First-principles data

| compound | space group | case | theory | remark | near-Fermi-level density of states (DOS, window half-width ≈ 0.4 eV) [states/eV per atom] |
|---|---|---|---|---|---|
| HfPtSi | P2_1/m, no. 11 | neutral Pt monovacancy (next to 6 Hf, 2 Pt and 4 Si), simulation box of 36 atoms | HSE06 | - | 0.215 |
| InAl8 | I4/mmm | - | vdW-DF2 | doubtful | 0.454 |
| Sc2SeS | R3m, no. 160 | - | SOGGA | doubtful: the average over energy may be far from the value at the Fermi level itself, and can even change the other way | 0.347 |
| TaW3S7Te | P3m1 | I substituting for S (site 4 of 7), 1 in 28 | rev-vdW-DF2 | - | 0.303 |